## CCaMnO6Si (R3)
DD-RSH-CAM results
computed band gap: 6.80 eV

## anatase-type stannic oxide (I41/amd)
MS-PBEl results
computed band gap: 1.83 eV
expt.: SnO2 (P42/mnm): band gap = 3.5 eV (n-type electrode)

## TaIr3 (P63/mmc)
vdW-DF3-opt2 results
computed band gap: 0.00 eV

## Cd2PbS2Se (Cmc21)
DD-r2SCANH results
computed band gap: 3.04 eV

## zirconium trisulphide (ZrS3) (P21/m)
LC-ωPBE results
computed band gap: 6.91 eV
expt.: optical gap = 2.08 eV (ZrSe3 type, single crystal, indirect exciton gap, E perpendicular to b, optical absorption)

## BaAl2Sn3 (P6/mmm)
HISS+SOC results
computed band gap: 0.00 eV

## AgPtSc2 (P4/mmm)
SCAN results
computed band gap: 0.00 eV

## La2MgO6Ti (C2/m), under uniaxial strain of +2.4% in the [001] direction
PBEsol results
computed band gap: 3.13 eV

## Al4ScZr (F-43m)
HSE06 results
computed band gap: 0.00 eV

## GaLuNa2S4 (I-4), using the LuAg2GaS4 cell parameters
HSE06 results
computed band gap: 4.14 eV

## beta-Ga2Se3 (Cc), +3% biaxial strain in the (010) plane
HSE06 results
computed band gap: 1.96 eV
expt.: unstrained Ga2Se3 (β, Cc): band gap = 1.98 eV (300 K, electrical)

## AsCdLuS (R3m)
AM05 results
computed band gap: 0.81 eV

## OSeZr (P4/nmm)
LAK results
computed band gap: 1.27 eV

## TiRhBi (F-43m)
TPSSh results
computed band gap: 1.32 eV

## AlInN4Sc2 (P2/m)
SCAN results
computed band gap: 1.80 eV

## sodium aluminum iodide (NaAlI4) (I-4)
rVV10 results
computed band gap: 3.49 eV

## BrClFr3H (C2/m)
rMS-RPBEl results
computed band gap: 3.23 eV

## CdInPSe (R3m)
HSE06 results
computed band gap: 1.33 eV

## C6Y (R-3m)
HSE06 results
computed band gap: 0.00 eV

## perovskite gadolinium scandium oxide, under uniaxial strain of +2% in the [100] direction
B1WC results
computed band gap: 5.64 eV

## AsAu2Ga2P2Sb (P2)
N12 results
computed band gap: 0.00 eV

## Ag7O6Ta (R3)
DD-RSH-CAM results
computed band gap: 2.01 eV

## AcCsSeTe (R3m), under uniaxial strain of -1% in the [11-20] direction
HSE06 results
computed band gap: 2.71 eV

## Ca2CuGaRh (Imm2), 0.5 GPa
HSE06 results
computed band gap: 0.00 eV

## AlAs4Ga2In (Amm2), -3% strain along [100], no Poisson relaxation
HSE06 results
computed band gap: 1.09 eV

## shcherbinaite (vanadia)
DD-RSH-CAM results
computed band gap: 4.37 eV
expt.: optical gap = 2.2 eV (orthorhombic, single crystal, optical absorption edge)

## half-Heusler GeIrNb
GW (G0W0@HSE06) results
computed band gap: 1.04 eV

## Cu2Ga6Ti3Zn (C2/m)
PBEsol results
computed band gap: 0.00 eV

## InO (I4/mmm)
revPBE0 results
computed band gap: 2.30 eV

## NaMgAuF6 (P312)
LDA results
remark: doubtful: the cells may be in different spin or electronic states, so their differences needn't come from the stated change
computed band gap: 0.00 eV

## GaSeCl (P21/m)
r2SCAN+D3(BJ)-ATM+SOC results
computed band gap: 2.41 eV

## K2LiNaS4Zn2 (C222)
PBEsol results
computed band gap: 2.09 eV